First-principles data

According to DFT-PBE, CaSrF4 in #166 has a V/N of 15.2 Å3/atom. According to PET-OMAD-S (machine-learned potential), a neutral Al monovacancy (V_Al) (site 1 of 6) in Al12Mo2NbTa in #47 (relative to the pure elements, supercell of 32 atoms) has an E_form of 0.99 eV.